BaPb2MnBr8 [P2/m, No. 10]
functional: r2SCAN+U+rVV10
formation energy: -1.40 eV/atom

KLiMoCl6 [Cc, No. 9]
functional: r2SCAN+U+rVV10
site moments (Mo): 1.44 μB

La6Mg23Te [Fm-3m, No. 225]
functional: r2SCAN meta-GGA
permittivity at 633 nm (ε1): -12
permittivity at 633 nm (ε2): 20

YbCuBi [P63mc, No. 186]
functional: HSE06 hybrid DFT
calculated band gap: 0.00 eV

NbAl2 [Cmcm]
functional: r2SCAN meta-GGA
reflectance (450 nm): 47 %
reflectance (550 nm): 51 %
reflectance (633 nm): 51 %
reflectance (650 nm): 51 %

RbNa2Np3S8 [Cm, No. 8]
functional: r2SCAN+rVV10
energy above hull: 150 meV/atom
cohesive energy: 4.60 eV/atom
density: 4.58 g/cm³
formation energy with spin-orbit coupling: -1.572 eV/atom

Mg2ZrRh4Ga [P4/mmm, No. 123]
functional: r2SCAN meta-GGA
field gradient Vzz (Ga): 0.42 ×10²¹ V/m²
field gradient's asymmetry (Ga): 0.00
quadrupole coupling size (Ga): 1.75 MHz
highest NQR line (Ga): 0.875 MHz

Rb2MoCl2F4 [C2/m, No. 12]
functional: r2SCAN+U
mean Bader charge (Rb): 0.90 e
mean Bader charge (Mo): 2.47 e
mean Bader charge (Cl): -0.69 e
mean Bader charge (F): -0.72 e